Within DFT (r2SCAN), triclinic MoBa₂O₅ (No. 1) is found to have a bulk modulus of 43 GPa.
rhombohedral AcCsS₂ (No. 166) was studied in r2SCAN+rVV10, where its bulk modulus equals 38 GPa.